Computed values

We ran r2SCAN molecular dynamics on one impact of a neutral 50 eV Ar atom on single free-standing layer of hexagonal BN (incident along the normal, aimed at a point 0.1 Å from the highest B atom, on a line that passes 0.10 Å from B at the top and 1.38 Å from N at the top, slab at 0 K) (remark: not checked against measurements; one trajectory, not a mean) and found that its number of the slab's bonds left broken between the atoms that remain, after relaxing is 0.00.